When Mg3Y3PtPd2 (P-62m) is calculated with PBEsol, the formation energy is -0.75 eV per atom.
We ran r2SCAN on Li2Ga2Se3S (C2) and found that its formation energy is -1.10 eV per atom.
We ran MACE-MPA-0+D3(BJ) (machine-learned potential) on CaB2SiO6 (R-3) and found that its formation energy is -2.92 eV per atom.
When Ba2Cu2O3 (C2/m) is calculated with MACE-MPA-0 (machine-learned potential), the formation energy is -1.77 eV per atom.
We ran r2SCAN+D3(BJ) on CaPd4Ga2Al (R-3m) (remark: doubtful: it includes the strain energy of another functional's geometry) and found that its formation energy is -0.75 eV per atom.
We ran PET-MAD-S 1.6 (machine-learned potential) on CaSb (P63/mmc) and found that its formation energy is -1.08 eV per atom.
We ran PET-OMat-S+D3(BJ) (machine-learned potential) on AlInGa4Te3S3 (Cm) and found that its formation energy is -0.50 eV per atom.
We ran PBEsol on SrMgZnGe2 (I-4m2) and found that its formation energy is -0.43 eV per atom.